Calculated properties

When an antiparallel bilayer of GaSe-type AlSe on GaSe in AbbA BaaB stacking (site order bottom to top, uppercase = anion, coherently strained layers) is calculated with HSE06 on r2SCAN+rVV10 geometries (remark: not checked against measurements), the valence band maximum relative to the vacuum above (at 0.18 of the way from Γ to K) is -6.039 eV, the share of the valence band maximum on layer 1 from the bottom is 60 %, the share of the valence band maximum on layer 2 from the bottom is 40 %, the conduction band minimum relative to the vacuum above (at M) is -3.725 eV, the share of the conduction band minimum on layer 1 from the bottom is 11 % and the share of the conduction band minimum on layer 2 from the bottom is 89 %.
When the magnesium–aluminum complex (Mg_Si–Al_Si) in 4H-silicon carbide (4H polytype, charge 0, spin 3/2, on the hexagonal site of Si and the quasi-cubic site of Si, about Cs symmetry, nucleus: Si with 4 C at 1.85 to 1.89 Å, 3.84 Å from the atom with the most spin, mean of 4 alike) is calculated with hybrid DFT (HSE06), the net spin on the atom (in its Voronoi cell) is 0.005 electrons, the net s spin on the atom (in its PAW sphere) is -0.003 electrons, the net p spin on the atom (in its PAW sphere) is -0.005 electrons and the net d spin on the atom (in its PAW sphere) is 0.010 electrons.
We ran HSE06 on r2SCAN geometries on the nearest metal to an H on metal at an O vacancy holding two H (charge 0) in amorphous Ga-Zn-O with Ga:Zn = 1:2 (remark: such values missed their lab check; a learned potential made the glass; some sites include a lasting rearrangement of the glass) and found that its size of the quadrupole coupling C_Q of ⁶⁷Zn (mean over 7 sites where that is Zn) is 26.2 MHz, its size of the quadrupole coupling C_Q of ⁶⁷Zn (lowest of 7 sites where that is Zn) is 13.9 MHz, its size of the quadrupole coupling C_Q of ⁶⁷Zn (highest of 7 sites where that is Zn) is 54.7 MHz, its scatter (1σ) of the size of the quadrupole coupling C_Q of ⁶⁷Zn (over 7 sites where that is Zn) is 13.6 MHz, its size of the quadrupole coupling C_Q of ⁷¹Ga (mean over 7 sites where that is Ga) is 17.4 MHz and its size of the quadrupole coupling C_Q of ⁷¹Ga (lowest of 7 sites where that is Ga) is 11.9 MHz.
When HCOOH* dissociation to COOH* and H* on the Ru(10-15) surface with 1.8 preadsorbed EtCp ligands per nm² (surface cell area 1.69 nm²) is calculated with optB88-vdW//rev-vdW-DF2 (remark: the same calculation in rev-vdW-DF2 missed its lab check on clean surfaces' barriers; the saddle is mainly another motion than the bond's breaking), the reverse activation barrier from the separately adsorbed products is 0.75 eV.